Computed values

Sb2Se2Te (space group R3m), neutral vacancy on the tellurium sublattice, under +2% of biaxial strain in the (0001) plane, 35-atom cell, from the pure elements
functional: LDA
remark: doubtful: it includes the strain energy of another functional's geometry
formation energy: 1.7 eV

CoInNiZr2 (space group Cmmm)
functional: r²SCAN
density of states within about 0.4 eV of the Fermi level: 0.662 states/eV per atom

GeMoSi (space group I4mm)
functional: r²SCAN
formation energy: -0.3 eV per atom

(11-20) CMoW surface (space group P3m1), 4.6 Å film
functional: GGA-PBEsol
work function: 4.2 eV